Simulation summary

According to r2SCAN meta-GGA, Ga replacing La next to a vacancy on the La sublattice in A-lanthanum oxide (at the global minimum of its migration energy profile) (remark: a rival form or path lies close; an unsure charge correction; not checked against measurements) has a ΔV_rel (q = -3, EF = EV) of -1.8 Å³ and a relaxation volume (charge state -3, electron reservoir at the CBM) of -2.7 Å³.